Calculated properties

* initially bare β-Si3N4(10-10), then modified (added HF: 6.8 per nm²), recoil ejection of SiF2 from the surface, kick along the outward normal to the group SiF2 as a whole, which has 2 Si-N bonds to the surface and whose Si lies 2.26 Å below the highest atom, 1.32 nm² cell at 0 K, one trajectory after a recoil of 13.9 eV: r²SCAN molecular dynamics rise of the SiF2 (at 8.44 fs) 0.52 Å, rise of the SiF2 (at 17.39 fs) 1.00 Å, rise of the SiF2 (at 30.89 fs) 1.55 Å, rise of the SiF2 (at 50.39 fs) 2.02 Å, rise of the SiF2 (at 80.39 fs) 2.50 Å, rise of the SiF2 (at 113.39 fs) 3.02 Å
* Th transport along the coincidence interface of Ir(111) with TaN(0001) of WC type, Ta-terminated, matched at 16:13 surface cells, rotated by 13.9°, TaN strained by 2.7% and 2.7%: RPBE (remark: the same calculation in r2SCAN missed its lab check; an idealized interface) energy of the substitutional Th above the most stable state of Th there 0.00 eV, energy of the pair of substitutional Th and a vacancy on Ir sites above the most stable state of Th there 0.08 eV
* Al/P co-substituted HfO2 (monoclinic, P21/c) with cation fractions of 3.12% and 3.12%, respectively, stress-free, one quasi-random Hf30AlPO64 cell: r²SCAN+rVV10 (remark: not checked against measurements; a more distorted form of the stress-free polar phase is lower) energy relative to the polar Pca21 phase -44.8 meV per formula unit
* the reaction HCOOH* → CHOH* + O* on Mo(110) precovered with 1.7 (CH3)3CN per nm², 1.75 nm² cell: RPBE//rev-vdW-DF2 (remark: not checked against measurements) reaction energy (each species adsorbed separately) -1.25 eV
* reaction 1/2 [Cu(Me-amd)]2(g) → Cu(s) + 1/2 HMe-amd(g) + 1/2 CH3NC(CH3)NCH2(g), HMe-amd: N,N'-dimethylacetamidine, Me-amd: N,N'-dimethylacetamidinate: ωB97M(2) with measured sublimation enthalpies (remark: the same calculation in ωB97M-V missed its lab check) reaction enthalpy at 298 K 0.44 eV
* Cl_Se-substituted γ-InSe (R3m) at an Cl fraction of 2% on the Se site, 3.4×10²⁰ cm⁻³, bulk layered crystal, periodic array of neutral dopants, site beside 3 In (in its layer's upper half, along z), at the undoped r2SCAN+rVV10 lattice, no spin-orbit coupling: LAK on r²SCAN+rVV10 geometries (remark: not checked against measurements; the sampled k-points may miss some valleys) Fermi level above the conduction band edge (undoped host with as many electrons in jellium) 0.607 eV
* cubic Sc2O3 in Ia-3, Al on Sc's site, charge -1, C1 but nearly S6 symmetry, atom: the defect's Al, with 6 O as neighbours: HSE06 at r²SCAN's lattice single-atom (Einstein) wavenumber (stiffest axis, with all other atoms held) 412 cm-1
* zinc-blende GaAs in F-43m, Sb on Ga's site, in its lowest form at each charge: HSE06 hybrid DFT change in formation energy at a hydrostatic volume change of -1.5% (charge +2, Fermi level at the valence band top) 108 meV, change in formation energy at a hydrostatic volume change of +1.5% (charge +2, Fermi level at the valence band top) -104 meV, change in formation energy at -2% biaxial strain in the (001) plane (charge +2, Fermi level at the valence band top) 327 meV, change in formation energy at +2% biaxial strain in the (001) plane (charge +2, Fermi level at the valence band top) 114 meV, change in formation energy at -1% strain under uniaxial stress along [110] (charge +2, Fermi level at the valence band top) 158 meV, change in formation energy at +1% strain under uniaxial stress along [110] (charge +2, Fermi level at the valence band top) 28 meV
* HfN in Fm-3m, no. 225, one Cl atom captured by the Hf monovacancy, Cl next to 6 N and 4 Hf, including the vacancy's formation, Cl taken from HCl with release of H2, removed Hf referred to the pure element: RPBE on rescaled r²SCAN geometries (remark: not checked against measurements) solution energy (without zero-point energy) 5.85 eV, solution energy (with zero-point energy from r2SCAN) 5.85 eV
* transition state for conversion of Sn(CH3O)2(CH3)2 and CH3OH into Sn(CH3O)3(CH3) and CH4 by homogeneous vapor-phase protonolysis, singlet path: ωB97X-D3(BJ) H-C distance (forming bond) 1.45 Å, H-C Mayer bond order (forming bond) 0.44
* initially clean Rh(100) after adsorption of 13.9 F atoms per nm², 1.15 nm² cell: r²SCAN+rVV10 (remark: from a provisional projection; its electronic state is in doubt) mean ICOHP of the intact back bonds to Rh before the modification (surface Rh bonded to 2 F of the added atoms) -1.33 eV, mean ICOHP of the intact back bonds to Rh after the modification (surface Rh bonded to 2 F of the added atoms) -1.14 eV
* SiHCl3* → SiHCl2* + Cl* on the Si-terminated NbSi2(10-12) surface with 3.9 N(CH3)2/nm² preadsorbed, 1.53 nm² cell: harmonic transition-state theory on r²SCAN+rVV10//rev-vdW-DF2 (remark: the same calculation in rev-vdW-DF2 missed its lab check on clean surfaces' barriers; the barrier may be too low, as DFT didn't follow the whole path) log10 of the forward rate constant in s⁻¹ (200 °C) -3.0, log10 of the forward rate constant in s⁻¹ (300 °C) -0.2, log10 of the forward rate constant in s⁻¹ (400 °C) 1.7, log10 of the reaction probability per collision from the gas (300 °C, if the layer doesn't block it) -12.8
* HfO2/SiO2 bilayer on (001)-oriented Si0.5Ge0.5 epitaxially strained to the Si lattice, O atom (bonded to 1 Si at 1.60 Å and 2 Hf at 2.09 to 2.23 Å; 0.1 Å into the amorphous HfO2 from the SiO2/HfO2 interface nearest the channel's lower face) in a stack: PBEsol ΔSCF on HSE06 geometries (remark: atoms' shifts narrowly missed their lab check; one small model of the interface; the alloy is an ordered stand-in; includes this model's interface dipole) core-level O 1s binding-energy shift (relative to the mean line inside the amorphous SiO2 on the channel's upper face) -0.56 eV, initial-state part of the O 1s shift (relative to the mean line inside the amorphous SiO2 on the channel's upper face) -0.01 eV, final-state (screening) part of the O 1s shift (relative to the mean line inside the amorphous SiO2 on the channel's upper face) -0.55 eV
* polar Pca2₁ phase of HfO2 with 6.25 cat.% La and compensating vacancies on 1.56% of O sites, (001) film at +2% biaxial strain, one quasi-random Hf30La2O63 cell, uniform polarization reversal with oxygen crossing the cation planes, through Pbcm: HSE06 on r²SCAN+rVV10 geometries (remark: not checked against measurements) switching barrier 193.2 meV per formula unit
* N-decorated V_O near the interface of amorphous Al2O3 on SnO(001), 2.7 Å into the SnO from interface 1: HISS (remark: one site in one model; includes a wider rearrangement of the stack; a lower state of another sort isn't counted; not checked against measurements) binding energy (positive if bound) relative to a free N atom (Fermi level at the VBM of SnO) 2.88 eV, binding energy (positive if bound) relative to a free N atom (Fermi level at mid-gap of SnO) 3.49 eV, binding energy (positive if bound) relative to a free N atom (Fermi level at the CBM of SnO) 4.09 eV
* CoSi2 in Fm-3m, no. 225, freestanding 1.13 nm (110) film, 6 atomic layers, with 5 H atoms/nm² adsorbed in an ordered layer on the top face: PBEsol on rescaled r²SCAN geometries (remark: this method missed its lab check on elements' work functions) work function (mean of the top and bottom faces) 4.91 eV
* W(110) (clean surface), Zr atom (bonded to 4 Cl, and to 4 W of the surface) of intact adsorbed ZrCl4, coverage 0.88 per nm²: r²SCAN ΔSCF on r²SCAN+rVV10 geometries (remark: its lab check passed, but had no case like this; partly dissociated, with a bond stretched by over 18%; its calibration, in a metal, may not carry over; less sure for a transition metal in a compound) core-level Zr 3d5/2 binding energy (from the Fermi level, calibrated to one measured line) 179.67 eV
* Ni3Si in Pm-3m, no. 221, Ge_{i}: RPBE on r²SCAN geometries (remark: not checked against measurements; it pushes an atom of Si off its site) solution energy (against bulk Ge) 3.31 eV
* Fe_3 on hydroxylated m-HfO2(-111) (2.3 terminal and 2.3 bridging OH groups per nm²), lowest form found, unreacted with the surface: r²SCAN+rVV10 (remark: this method missed its lab check; may include a change of the surface itself; rests on an intact structure that is metastable against reacting with the surface) energy to detach one atom as an isolated adatom 1.05 eV
* gas-phase dissociative ionization e⁻ + SbMe2(NHtBu) → SbMe2⁺ + NHtBu + 2 e⁻: CCSD(T)//ωB97X-D3(BJ) (remark: not checked against measurements) thermochemical threshold energy at 0 K 10.09 eV
* OsAl in Pm-3m, free-standing 0.85 nm thick (110) film, 4 atomic layers, 300 K, current along [001]: RPBE on rescaled r²SCAN geometries (remark: not checked against measurements) ballistic conductance per width 11.6 G₀/nm, ballistic conductance per cross-sectional area 1.04 ×10¹⁵ S/m², ratio to the bulk's ballistic conductance per area 0.848, ratio to the bulk's conductivity (at the same constant relaxation time) 0.652
* vapor-phase protolysis VOCl3 + CH3CH(CH3)OH -> VO(CH3CH(CH3)O)Cl2 + HCl: r²SCAN-D4//ωB97X-D3(BJ) (remark: the same calculation in ωB97M-V missed its lab check on transition metals' reaction enthalpies) reaction enthalpy at 298 K -30.5 kJ/mol
* TaN in P-6m2, no. 187, vacancy-mediated migration of Cd, on Ta's site, paired with a vacancy of Ta, rich limits set by the pure elements or spontaneous vacancies, ignoring other compounds: RPBE on r²SCAN geometries (remark: the same calculation in r2SCAN missed its lab check; diffusion in real samples may be far faster) activation energy of diffusion with equilibrium vacancies (Ta-rich) 5.86 eV, activation energy of diffusion with equilibrium vacancies (N-rich) 3.97 eV
* Sn on Ga's site near the interface of amorphous Al2O3 on amorphous InGa3Zn2O8, 0.7 Å into the amorphous InGa3Zn2O8 from interface 1, at a site bonded to 4 O: TASK (remark: one site in one model; a metastable level in HSE06; the glass itself may hold the carrier; the same calculation in HSE06 missed its lab check) transition level above valence band of amorphous InGa3Zn2O8 (+1/0) 2.57 eV
* hydrogen-occupied oxygen vacancy (one H) in amorphous InGaZnO4, mean over sites: HSE06 + transition-state theory with r²SCAN prefactors (remark: a learned potential made the glass; not checked against measurements; in r2SCAN it would probably ionise first at some sites) log10 of the lowest-barrier hop's rate per second (charge +1, H moves among the metals, at 100 °C) -11.4, log10 of the lowest-barrier hop's rate per second (charge +1, H moves among the metals, at 250 °C) -4.3, log10 of the lowest-barrier hop's rate per second (charge +1, H moves among the metals, at 400 °C) -0.4
* ZnO, Cu_{Zn}–Li_{Zn} complex, charge 0, spin 1, about Cs symmetry, nucleus: Li with 4 O at 1.93 to 2.17 Å, part of the defect, 3.19 Å from the atom with the most spin: PBEsol on HSE06 geometries isotropic ⁷Li hyperfine coupling a -0.16 MHz, axial ⁷Li hyperfine coupling b (A∥ = a + 2b) 0.71 MHz, quadrupole coupling eQVzz/h of ⁷Li -0.12 MHz, net spin on the atom (in its Voronoi cell) 0.004 electrons
* AlN, B_{Al}–Mg_{Al} complex, charge -1, atom: B with 4 N at 1.59 to 1.73 Å, part of the defect: HSE06 ΔSCF on r²SCAN geometries (remark: such values missed their lab check, which had only other elements) core-level B 1s binding-energy shift (relative to B on Al's site at charge 0) -0.61 eV
* interstitial hydrogen close to the interface between HfO2 and GaN(0001), 0.1 Å into the GaN from interface 2, the N face, (000-1), of GaN against HfO2, bonded to 1 N at charge +1, bonded to 2 Hf at charge -1: HSE06 hybrid DFT (remark: one site in one model; one charge is only metastable; the H stays a proton, with its electrons on the stack's own atoms; this method missed its lab check; includes rebonding) vertical level above valence band of GaN (charge 0 to +1) 2.25 eV, relaxation energy after the vertical transition (charge 0 to +1) 1.58 eV, mass-weighted displacement ΔQ between the charge states (+1/0) 15.4 amu^½ Å
* gas-phase protolysis Ru(dmpd)2 + N2H4 → Ru(NH2NH)(dmpd) + Hdmpd, Hdmpd: 2,4-dimethyl-1,3-pentadiene, dmpd: 2,4-dimethylpentadienyl: transition-state theory with Eckart tunneling on ωB97M-V//ωB97X-D3(BJ) (remark: this method missed its lab check on rates) log10 of the reaction probability per collision (100 °C, high-pressure limit) -16.0, log10 of the reaction probability per collision (200 °C, high-pressure limit) -13.8, log10 of the reaction probability per collision (300 °C, high-pressure limit) -12.3, log10 of the reaction probability per collision (400 °C, high-pressure limit) -11.3
* p(2×2)-O/Ir(111) (0.25 ML, fcc hollow), Cl atom (bonded to W; Cl-W 2.26 Å) of intact adsorbed WOCl4, coverage 0.98 per nm²: r²SCAN on r²SCAN+rVV10 geometries (remark: partly dissociated, with a bond stretched by over 18%; at best metastable, as a reacted form is lower; a bond of the surface opens) Bader charge of Cl (ground state) -0.45 e, Bader charge of Cl (with the core hole, counting its charge) 0.09 e, adsorbate's gain of Bader electrons with the core hole (which overstates the charge transfer) 0.68
* Ti(OiPr)4 adsorbed on bare TiN(111), ending in Ti, coverage 0.68 per nm², intact: r²SCAN+rVV10 (remark: may include a change of the slab's magnetic state; the slab's magnetism is unchecked; the slab's magnetism is probably much exaggerated; at best metastable, as a reacted form is lower in r2SCAN+rVV10) largest change in C-H bond length on adsorption 0.042 Å
* hydroxyl-covered (0001) face of alpha-Al2O3 bearing 15.3 bridged OH groups per square nanometre, N atom (in a molecule with no bond to the surface; bonded to 2 C and Ta; N-C 1.44 to 1.45 Å, N-Ta 2.03 Å; one of 4 alike) of intact adsorbed Ta(NMe2)5, coverage 0.73 per nm²: HSE06 ΔSCF on r²SCAN+rVV10 geometries (remark: its lab check passed, but had no case like this) core-level N 1s binding energy (from the vacuum level of the adsorbate-free surface, calibrated to one measured line) 402.05 eV